cubic barium metastannate [Pm$\bar{3}$m, cubic] (temperature: 300, grain: 20, mass of: O, mass: 4.0) was studied in Boltzmann equation in r²SCAN, with O's mass set to 4, where its wave-like tunneling fraction of the lattice thermal conductivity at 300 K from the Boltzmann transport equation in r2SCAN with the mass of one element altered equals 2.81 %, its four-phonon contribution to the total scattering rate of heat-carrying phonons at 300 K with one element's mass modified (BTE, r2SCAN) equals 8.5 %, its phonon MFP at 50% κ$_{L}$ accumulation at 300 K from the r2SCAN BTE with the atomic mass of one element modified equals 23.9 nm, its κ$_{L}$ along a at 300 K (BTE, r2SCAN, one element's mass modified) equals 14.60 W/(m K), its r2SCAN lattice thermal conductivity κ$_{lat}$ in the b direction at 300 K from the Boltzmann transport equation with one element's mass altered equals 14.60 W/(m K) and its κ$_{ph}$ ∥ c (300 K, phonon BTE, DFT-r2SCAN, modified mass for one element) equals 14.60 W/(m K).
Within r²SCAN, NaAlO2 [Ia-3d] is found to have a density of 2.39 g/cm³ and a crystal binding energy relative to isolated atoms of 5.32 eV atom⁻¹. When NaAlO2 (β, Pna21) is measured, the density is 2.693 g/cm³.
Sr$_{4}$TiTa$_{3}$O$_{12}$ [P4/mmm, tetragonal] (double counting: following, kelvin: 600) was studied in r²SCAN+DMFT at 600 K, paramagnetic, where its band gap of the paramagnetic state from DMFT equals 0.0 eV and its m*/m$_{band}$ (DMFT) equals 1.14.
Within r²SCAN-L, Rb$_{4}$BeP$_{2}$ [R$\bar{3}$m, rhombohedral] is found to have a ⟨σ$_{iso}$⟩ of ³¹P of 439 ppm and a site-to-site spread in the nuclear shielding of phosphorus-31 of 0 ppm.
The (331) surface of Cs2NdIO6 [Fm-3m] was studied in r²SCAN+rVV10, where its specific surface energy equals 1.18 J m-2.
Within r²SCAN+U, tungstia [P6$_{3}$, hexagonal] (temperature: 300) is found to have a phonon thermal conductivity in the c direction at 300 K from the BTE with r2SCAN+U force constants of 8.14 W/(m K).
Within r²SCAN+rVV10, RuSb4 [P21/c] is found to have a V/N of 25.0 Å3/atom.
Ti$_{2}$Nb$_{2}$In [P4/nmm, tetragonal] was studied in isotropic Eliashberg theory in r²SCAN, where its superconducting critical temperature T$_{c}$ from the isotropic Eliashberg equations equals 7.2 K.